CoSi2 (Fm-3m), added In atom, having taken the site of one Si, which it pushed off by r2SCAN meta-GGA (remark: not checked against measurements; a lower pair with a displaced host atom isn't counted) → relative formation energy of In (most stable site = 0) under extreme Co-rich conditions, at which a native defect forms at no energy cost 1.54 eV, relative formation energy of In (most stable site = 0) under extreme Si-rich conditions, at which a native defect forms at no energy cost 1.07 eV, formation energy above that of the most favorable In site, for chemical potentials at the middle of their allowed range 1.30 eV